Q: What does ωB97M-V//ωB97X-D3(BJ) give for the RhHCl + H channel of gas-phase RhH2Cl dissociation (remark: not checked against measurements; a species has a lower, rearranged form)?
A: The BDE at 0 K is 2.65 eV.

Task: estimate the r2SCAN-D4//ωB97X-D3(BJ) result for the CrOCl2 + Cl channel of gas-phase CrOCl3 dissociation (remark: not checked against measurements).
Answer: BDE at 0 K 2.74 eV

Q: What does B2GP-PLYP-D3(BJ)//ωB97X-D3(BJ) give for the gas-phase dissociation Ru(allyl)I(CO)3 → Ru(allyl)I(CO)2 + CO (remark: not checked against measurements)?
A: The BDE at 0 K is 1.56 eV.

Q: What does PBE0-D3(BJ)//ωB97X-D3(BJ) give for the gas-phase dissociation Rh(NH2)2 → Rh(NH2) + NH2 (remark: not checked against measurements)?
A: The BDE at 0 K is 2.83 eV.

Task: estimate the r2SCAN-D4//ωB97X-D3(BJ) result for the gas-phase dissociation AcOtBu → tBu + OAc (parent molecule: tert-butyl acetate) (remark: not checked against measurements).
Answer: BDE at 0 K 3.17 eV

Q: What does CCSD(T)//ωB97X-D3(BJ) give for the SiBr2I + F channel of gas-phase SiFBr2I dissociation (remark: not checked against measurements)?
A: The BDE at 0 K is 6.36 eV.

Task: estimate the PBE0-D3(BJ)//ωB97X-D3(BJ) result for the gas-phase dissociation Mo(NtBu)F2 → MoF2 + NtBu (remark: not checked against measurements).
Answer: BDE at 0 K 4.77 eV

Q: What does r2SCAN-D4//ωB97X-D3(BJ) give for the gas-phase dissociation MoSCl3 → MoCl3 + S (remark: not checked against measurements)?
A: The BDE at 0 K is 4.33 eV.

Q: What does r2SCAN-D4//ωB97X-D3(BJ) give for the gas-phase dissociation TeOCl2 → TeCl2 + O (remark: not checked against measurements)?
A: The BDE at 0 K is 3.96 eV.

Q: What does r2SCAN-D4//ωB97X-D3(BJ) give for MnI → Mn + I (gas phase) (remark: not checked against measurements; includes a large, rough spin-orbit shift)?
A: The BDE at 0 K is 2.81 eV.

Q: What does B2GP-PLYP-D3(BJ)//ωB97X-D3(BJ) give for the gas-phase dissociation WCl2(OH) → WCl(OH) + Cl (remark: not checked against measurements; a ground state's spin is unsure)?
A: The BDE at 0 K is 4.23 eV.

Q: What does CCSD(T)//ωB97X-D3(BJ) give for cleavage of the CH2FCF2–CHF2 bond in gas-phase CHF2CF2CH2F (parent molecule: 1,1,2,2,3-pentafluoropropane) (remark: not checked against measurements)?
A: The BDE at 0 K is 4.01 eV.

Task: estimate the B2GP-PLYP-D3(BJ)//ωB97X-D3(BJ) result for the gas-phase dissociation Ta(O)Me → TaMe + O (remark: not checked against measurements).
Answer: BDE at 0 K 8.13 eV

Task: estimate the ωB97M-V//ωB97X-D3(BJ) result for the gas-phase dissociation SnMe(vinyl) → Sn(vinyl) + CH3 (remark: not checked against measurements).
Answer: BDE at 0 K 2.39 eV

Task: estimate the CCSD(T)//ωB97X-D3(BJ) result for the gas-phase dissociation GeCl3(NH2) → GeCl2(NH2) + Cl (remark: not checked against measurements).
Answer: BDE at 0 K 3.91 eV

Q: What does PBE0-D3(BJ)//ωB97X-D3(BJ) give for IO → O + I (gas phase) (remark: not checked against measurements)?
A: The BDE at 0 K is 2.29 eV.

Q: What does r2SCAN-D4//ωB97X-D3(BJ) give for the CH3CF + H channel of gas-phase CH3CHF dissociation (parent molecule: 1-fluoroethyl radical) (remark: not checked against measurements)?
A: The BDE at 0 K is 4.00 eV.

Q: What does CCSD(T)//ωB97X-D3(BJ) give for the gas-phase dissociation TeMe(vinyl) → TeMe + C2H3 (remark: not checked against measurements)?
A: The BDE at 0 K is 2.62 eV.

Task: estimate the ωB97M-V//ωB97X-D3(BJ) result for the gas-phase dissociation CoCl2(py) → CoCl2 + pyridine (py: pyridine) (remark: not checked against measurements).
Answer: BDE at 0 K 1.29 eV

Q: What does PBE0-D3(BJ)//ωB97X-D3(BJ) give for the gas-phase dissociation SeO2(OH)2 → SeO(OH)2 + O (remark: not checked against measurements)?
A: The BDE at 0 K is 2.45 eV.

Q: What does B2GP-PLYP-D3(BJ)//ωB97X-D3(BJ) give for the gas-phase dissociation SiH2Et2 → SiH2Et + C2H5 (remark: not checked against measurements)?
A: The BDE at 0 K is 3.56 eV.

Task: estimate the B2GP-PLYP-D3(BJ)//ωB97X-D3(BJ) result for the Zn(NSi2H6) + Cl channel of gas-phase ZnCl(NSi2H6) dissociation (remark: not checked against measurements).
Answer: BDE at 0 K 4.45 eV

Q: What does ωB97M-V//ωB97X-D3(BJ) give for the CF2CFCF + F channel of gas-phase CF2CFCF2 dissociation (parent molecule: pentafluoroallyl radical) (remark: not checked against measurements)?
A: The BDE at 0 K is 4.33 eV.

Q: What does PBE0-D3(BJ)//ωB97X-D3(BJ) give for the gas-phase dissociation SnH2Me → SnH2 + CH3 (remark: not checked against measurements)?
A: The BDE at 0 K is 1.76 eV.